Calculated properties

## TS3 structure on the aqueous-phase pathway for Si–Ge scission of SiF3-GeH3 (a molecular model of SiGe) by the OH⁻ anion, 3 further explicit waters, etchant at 1 mol/L, associative path; at this point: Si-Ge breaks
ωB97M-V/SMD//B3LYP-D4 results
Wiberg bond order between the central Si and the leaving Ge: 0.18
IAO partial charge of the central Si: 2.04 e
intrinsic atomic orbital (IAO) charge of the departing germanium: -0.34 e

## initial intermediate in aqueous-phase Si–Ge bond breaking by HF in the Si(GeH3)(OH)2–GeH3 cluster model of SiGe, 3 further explicit waters, etchant at 1 mol/L, associative path; at this point: adduct
ωB97M-V/SMD//B3LYP-D4 results
Wiberg bond order between the central Si and the leaving Ge: 0.89
IAO partial charge of the central Si: 1.23 e
intrinsic atomic orbital (IAO) charge of the departing germanium: 0.13 e
WBI(Si–F, new bond): 0.42